First-principles data

a free-standing (011) film of 5 cation layers cut from monoclinic (P21/c) HfO2, bare / r2SCAN+rVV10 (remark: not checked against measurements) / surface stress σs parallel to the 5.09 Å side of the cell (+ tensile, − compressive): -0.58 N/m / surface stress f⊥ (perpendicular to the 5.09 Å cell edge, positive for tension): 4.20 N/m / shear surface stress along the 5.09 Å cell edge (absolute value): 0.14 N/m